Formula & Case & Functional & d$_{min}$(I_ads-W_surf) [Å] & Largest I-C bond length change, adsorbed minus free molecule [Å] & Largest C-C bond length change upon adsorption [Å] & Largest C-H bond length change, adsorbed minus free molecule [Å] \\
\hline
EtI adsorbed on W(110), with half a layer of O in threefold hollows (2×1) & molecular adsorption, coverage 0.88 nm⁻² & r²SCAN+rVV10 & 2.91 & 0.067 & -0.009 & 0.005 \\